At the GW (G₀W₀@PBE) level, HfSnO4 (Cmmm) (+1.6% biaxial strain in the (010) plane) shows a calculated smallest direct gap of 3.663 eV. According to GFN1-xTB (tight binding), monoclinic ordered InP₀.₂As₀.₈ (Cm) has a volume of 28 Å³/atom. Measurements on W (Im-3m) find a bulk modulus of 299 GPa (single crystal, from elastic constants). At the GGA-PBE level, bcc W shows a bulk modulus of 305 GPa. According to GGA-PBE, trigonal S₆SiSnZr (P3m1) has a calculated band gap of 0.0 eV.